Simulation summary

## the reaction SiH2Cl2* → SiHCl2* + H* on Si-terminated Mo3Si(110) precovered with 3.7 PF3 per nm², 1.35 nm² cell
r2SCAN+rVV10//rev-vdW-DF2 results
remark: the same calculation in rev-vdW-DF2 missed its lab check on clean surfaces' barriers; the layer rearranges into a higher form than its reference, and a lower one may exist
E<sub>a</sub> of the reverse step, with the products adsorbed apart as the reference: 0.33 eV
transition-state energy relative to the gas-phase reactant: -0.74 eV
transition-state destabilisation relative to the clean surface, both energies referenced to the gas (positive = less stable): 0.74 eV

## interfacial Cl in the Ru(0001)/β-Si<sub>3</sub>N<sub>4</sub>(0001) coincidence-lattice supercell, one solute atom per 1.58 nm², with Si<sub>3</sub>N<sub>4</sub> strained 2.6% and 2.6% to fit a 25:3 surface-cell match at 30° rotation
RPBE results
remark: not checked against measurements; an idealized interface, with no sites tried inside the Si3N4
impurity segregation energy from substitutional solution in bulk ruthenium, energetically most favourable site (negative if bound): -3.10 eV

## 4H-SiC, Ru<sub>Si</sub> defect, 4H polytype, charge -1, spin 1/2, on the hexagonal site of Si, about Cs symmetry, nucleus: C with 3 Si at 1.85 to 1.87 Å and 1 Ru at 2.00 Å, 2.0 Å from the atom with the most spin, mean of 2 alike
PBEsol on HSE06 geometries results
A<sub>iso</sub>(¹³C): -5.02 MHz
anisotropic ¹³C HFC A<sub>aniso</sub> (A∥ = A<sub>iso</sub> + 2A_aniso): 3.45 MHz
spin-up minus spin-down electron count in the atom's Voronoi cell: 0.043 electrons

## (101) surface of α-cristobalite SiO<sub>2</sub> with 4.9 Q³ silanols/nm², band of the Al-O stretch of O bonded to Al and Hf (mixed with the symmetric N-C stretch of CH3 bonded to N; Hf-O stretch of O bonded to Al and Hf; one mode per cell) at the reacting site after the step Al-O-H* + Hf(NMe2)4 → Al-O-Hf(NMe2)3* + HNMe2 (earlier: AlMe3 monomer binds at O-H and loses Me as CH4, then H2O replaces the grafted group's Me with OH, releasing CH4 (twice)), in-plane cell area of 1.6 nm²
r2SCAN+rVV10 results
remark: the product may have lower forms
average interatomic distance in the bonds that stretch: 1.708 angstrom
axial component of the bond's Cartesian interatomic force constant: 19.9 eV/Å²
assigned motion's contribution to the vibrational band: 40 %

## gaseous AsOCl2, name: dichlorooxoarsenic
binary-encounter-Bethe (BEB) theory on G0W0 levels//ωB97X-D3(BJ) results
remark: not checked against measurements
electron energy at the peak of the ionisation cross section: 74 eV

## Al(CH<sub>3</sub>)<sub>2</sub>* on Al/Ni-terminated NiAl(110) bearing 1.2 pre-adsorbed N,N′-diisopropylacetamidinate (iPr-amd) ligands per nm², 1.64 nm² cell, iPr-amd: N,N'-diisopropylacetamidinate
r2SCAN+rVV10//rev-vdW-DF2 results
remark: the same calculation in rev-vdW-DF2 missed its lab check on clean surfaces; the clean surface's cell may differ in width
change in adsorption energy relative to the clean surface (positive = weaker binding): 0.09 eV

## V_O defect in the vicinity of the interface between Al<sub>2</sub>O<sub>3</sub> and the In-terminated (001) surface of InAs, 0.4 Å into the amorphous Al2O3 from interface 1, the upper cation-terminated (001) face of InAs against Al2O3, total charge 0, reaction: the O vacancy + H2 → 2 H on its cations
r2SCAN+rVV10 + transition-state theory with a kT/h prefactor results
remark: one path at one site in one model; the H2 is bound to the site; an end point may not be fully relaxed; may include a change elsewhere in the stack; not checked against measurements
zero-point-corrected log10 of the reverse reaction rate in s⁻¹ at 125 °C: 1.5
zero-point-corrected log10 of the reverse reaction rate in s⁻¹ at 400 °C: 6.4

## α-GaN, Ca<sub>Ga</sub>–P<sub>N</sub> complex, charge 0, spin 1/2, about C3v symmetry, nucleus: Ga with 4 N at 1.94 to 1.95 Å, 4.48 Å from the atom with the most spin, mean of 6 alike
PBEsol on HSE06 geometries results
⁶⁹Ga quadrupolar coupling constant C<sub>Q</sub>: 3.17 MHz
spin-up minus spin-down electron count in the atom's Voronoi cell: 0.002 electrons

## gas-phase dissociation YH(NMe2)2 → Y(NMe2)2 + H
CCSD(T)//ωB97X-D3(BJ) results
remark: not checked against measurements
bond cleavage energy at 0 K: 3.04 eV

## cubic diamond (C), Mo<sub>C</sub> defect, charge -1, spin 1/2, about D2d symmetry, nucleus: C with 4 C at 1.53 to 1.55 Å, 4.38 Å from the atom with the most spin, mean of 4 alike
DFT-HSE06 results
smallest-magnitude principal component of the carbon-13 HFC tensor: 2.19 MHz
¹³C hyperfine principal value A<sub>2</sub> (intermediate in magnitude): 2.27 MHz
A(¹³C) principal value (largest in magnitude): 2.97 MHz
core-polarization contribution to the ¹³C isotropic hyperfine coupling constant: 0.02 MHz

## Ag (Fm-3m, #225), Sn<sub>Ag</sub>–Vac<sub>Ag</sub> complex, lowest-energy structure on the migration pathway
RPBE results
remark: a rival form or path lies close; the same calculation in PBEsol missed its lab check
lowest principal value of the force dipole tensor (positive when it dilates the crystal): 0.3 eV
second-largest principal component of the elastic dipole tensor (positive if the defect expands the lattice): 0.5 eV
largest eigenvalue of the defect force-dipole tensor (positive when the defect expands the lattice): 0.7 eV

## silicon (100) (clean p(2×2) asymmetric-dimer starting surface, HBr uptake 0.8 nm⁻²), recoil ejection of SiBr from the surface, center-of-mass impulse on SiBr along the outward normal, with its Si atom 2.09 Å below the highest atom and 3 Si-Si bonds to the substrate, cell area 1.18 nm², T = 0 K
r2SCAN molecular dynamics results
remark: not checked against measurements; it's so stretched that it may come apart
kinetic energy left in the outward centre-of-mass motion of SiBr once free of the surface, estimated for a recoil of 17.86 eV: 6.43 eV